Task: estimate the detailed balance with unit sticking on r2SCAN+rVV10//rev-vdW-DF2 result for MoCp2Cl2 adsorbed on Mo(110) (remark: the same calculation in rev-vdW-DF2 missed its lab check on binding energies; some starts fell apart, so it may be short-lived).
Answer: desorption rate constant at 200 °C, log10(k/s⁻¹) -22.1, desorption rate constant at 300 °C, log10(k/s⁻¹) -15.1 and desorption rate constant at 400 °C, log10(k/s⁻¹) -10.3